At the DFT (PBEsol) level, a single Bi adatom at a close-packed step on vicinal Nb(110) shows a distance to the nearest Nb atom at the step's foot of 2.92 Å, a Bader charge at the step's foot of -0.57 e and a Hirshfeld local magnetic moment magnitude at the bottom of the step of 0.00 Bohr magnetons.